| Compound | System | Theory | Remark | Change in the ferromagnetic slab's spin magnetic moment on monolayer formation [μB per molecule] |
|---|---|---|---|---|
| bare Co(0001) | ordered monolayer of the carboxylic acid C13H26O2 (R-COOH → RCOO* + ½ H2, R = dodecyl), 4.76 molecules per nm², 1 per cell | BEEF-vdW on rev-vdW-DF2 geometries | not checked against measurements; uncertain by about 0.2 μB | 0.0 |